Computed values

ZrO$_{2}$ (polar orthorhombic Pca2₁) doped with Pr on 6.25% of the cation sublattice and charge-balanced by vacancies on 1.56% of O sites, stress-free, one quasi-random Zr30Pr2O63 cell, single domain, axis 1 the long one and 3 along the polarization as counted from fluorite by PBEsol (remark: not checked against measurements) -> piezoelectric tensor component e$_{33}$ -1.62 C/m2, piezoelectric tensor component e$_{31}$ -1.42 C/m2, piezoelectric tensor component e$_{32}$ -1.79 C/m2, piezoelectric tensor component e$_{15}$ -0.25 C/m2, piezoelectric tensor component e$_{24}$ 0.74 C/m2
ZrO$_{2}$ (polar orthorhombic Pca2₁) doped with Er on 6.25% of the cation sublattice and charge-balanced by vacancies on 1.56% of O sites, (111) film at -2% biaxial strain, one quasi-random Zr30Er2O63 cell, single domain, axis 1 the long one and 3 along the polarization as counted from fluorite by LDA (remark: not checked against measurements) -> piezoelectric tensor component e$_{33}$ -2.32 C/m2, piezoelectric tensor component e$_{31}$ -0.31 C/m2, piezoelectric tensor component e$_{32}$ -1.93 C/m2, piezoelectric tensor component e$_{15}$ 0.01 C/m2, piezoelectric tensor component e$_{24}$ 0.86 C/m2
HfO$_{2}$ (polar orthorhombic Pca2₁) doped with Lu on 18.8% of the cation sublattice and charge-balanced by vacancies on 4.69% of O sites, stress-free, one quasi-random Hf26Lu6O61 cell, single domain, axis 1 the long one and 3 along the polarization as counted from fluorite by PBEsol (remark: not checked against measurements; the polar phase is strongly distorted; a more distorted form of the stress-free polar phase is lower) -> piezoelectric tensor component e$_{33}$ 0.19 C/m2, piezoelectric tensor component e$_{31}$ 0.94 C/m2, piezoelectric tensor component e$_{32}$ -0.07 C/m2, piezoelectric tensor component e$_{15}$ 0.36 C/m2, piezoelectric tensor component e$_{24}$ 0.87 C/m2
wurtzite Ga0.75Sc0.25N with In on 16.7% of the cation sites, stress-free, one quasi-random Ga28Sc12In8N48 cell, single domain by r2SCAN (remark: not checked against measurements) -> piezoelectric tensor component e$_{33}$ 1.41 C/m2, piezoelectric tensor component e$_{31}$ -0.51 C/m2, piezoelectric tensor component e$_{15}$ -0.27 C/m2, effective piezoelectric stress coefficient e$_{31}$,f of a clamped film -1.16 C/m2
ZrO$_{2}$:Ge (Pca2₁, Ge on 6.25% of cation sites), (001) film at +2% biaxial strain, one quasi-random Zr30Ge2O64 cell, single domain, axis 1 the long one and 3 along the polarization as counted from fluorite by r²SCAN+rVV10 (remark: not checked against measurements) -> piezoelectric tensor component e$_{33}$ -2.29 C/m2, piezoelectric tensor component e$_{31}$ -2.93 C/m2, piezoelectric tensor component e$_{32}$ -2.00 C/m2, piezoelectric tensor component e$_{15}$ -0.54 C/m2, piezoelectric tensor component e$_{24}$ 0.79 C/m2
HfO$_{2}$:Ti (Pca2₁, Ti on 12.5% of cation sites), (111) film at -2% biaxial strain, one quasi-random Hf28Ti4O64 cell, single domain, axis 1 the long one and 3 along the polarization as counted from fluorite by LDA (remark: not checked against measurements) -> piezoelectric tensor component e$_{33}$ -1.85 C/m2, piezoelectric tensor component e$_{31}$ -1.23 C/m2, piezoelectric tensor component e$_{32}$ -1.62 C/m2, piezoelectric tensor component e$_{15}$ -0.18 C/m2, piezoelectric tensor component e$_{24}$ 0.86 C/m2
ZrO$_{2}$ (polar orthorhombic Pca2₁) doped with Sc on 6.25% of the cation sublattice and charge-balanced by vacancies on 1.56% of O sites, (001) film at -2% biaxial strain, one quasi-random Zr30Sc2O63 cell, single domain, axis 1 the long one and 3 along the polarization as counted from fluorite by LDA (remark: not checked against measurements; functionals disagree widely) -> piezoelectric tensor component e$_{33}$ -0.95 C/m2
Hf$_{0.5}$Zr$_{0.5}$O$_{2}$:Ge (Pca2₁, Ge on 6.25% of cation sites), (111) film at +2% biaxial strain, one quasi-random Hf15Zr15Ge2O64 cell, single domain, axis 1 the long one and 3 along the polarization as counted from fluorite by LDA (remark: not checked against measurements; functionals disagree widely) -> piezoelectric tensor component e$_{33}$ -1.95 C/m2
polar orthorhombic (Pca21) HfO2 with La on 3.12% of the cation sites and Ta on 3.12% of the cation sites, stress-free, one quasi-random Hf30LaTaO64 cell, single domain, axis 1 the long one and 3 along the polarization as counted from fluorite by LDA (remark: not checked against measurements) -> piezoelectric tensor component e$_{33}$ -1.58 C/m2, piezoelectric tensor component e$_{31}$ -1.41 C/m2, piezoelectric tensor component e$_{32}$ -1.37 C/m2, piezoelectric tensor component e$_{15}$ -0.16 C/m2, piezoelectric tensor component e$_{24}$ 0.74 C/m2
polar orthorhombic (Pca21) ZrO2 with Ba on 3.12% of the cation sites and compensating vacancies on 1.56% of the O sites, (001) film at +3% biaxial strain, one quasi-random Zr31BaO63 cell, single domain, axis 1 the long one and 3 along the polarization as counted from fluorite by LDA (remark: not checked against measurements) -> piezoelectric tensor component e$_{33}$ -2.53 C/m2, piezoelectric tensor component e$_{31}$ -3.05 C/m2, piezoelectric tensor component e$_{32}$ -2.45 C/m2, piezoelectric tensor component e$_{15}$ -0.64 C/m2, piezoelectric tensor component e$_{24}$ 0.43 C/m2
wurtzite AlN doped with Hf (6.25% of cation sites), charge-compensated by cation vacancies (2.08% of cation sites), stress-free, one quasi-random Al44Hf3N48 cell, single domain by PBEsol (remark: not checked against measurements) -> piezoelectric tensor component e$_{33}$ 1.80 C/m2, piezoelectric tensor component e$_{31}$ -0.60 C/m2, piezoelectric tensor component e$_{15}$ -0.35 C/m2, effective piezoelectric stress coefficient e$_{31}$,f of a clamped film -1.26 C/m2
ZrO$_{2}$ (polar orthorhombic Pca2₁) doped with Y on 6.25% of the cation sublattice and charge-balanced by vacancies on 1.56% of O sites, (001) film at -3% biaxial strain, one quasi-random Zr30Y2O63 cell, single domain, axis 1 the long one and 3 along the polarization as counted from fluorite by PBEsol (remark: not checked against measurements; functionals disagree widely) -> piezoelectric tensor component e$_{33}$ -0.50 C/m2